Computed values

[transition-state theory on rev-vdW-DF2//r2SCAN+rVV10] amorphous SiO2 with 4.1 OH per nm², (1,3-cyclohexadiene)(p-cymene)ruthenium adsorbed on a full inhibitor layer of acetic acid (bound by AcOH + OH* → C2H3O2* + H2O; 3.4 per nm²), less one molecule per cell,, 1.45 nm² cell (remark: not checked against measurements; one patch of a glass that a learned potential made; the slab has a lower form; with estimated vibrations): Arrhenius activation energy of molecular desorption (250 °C) = 0.73 eV, log10 of the rate constant of molecular desorption in s⁻¹ (150 °C) = 10.3, log10 of the rate constant of molecular desorption in s⁻¹ (250 °C) = 11.9, log10 of the rate constant of molecular desorption in s⁻¹ (350 °C) = 13.0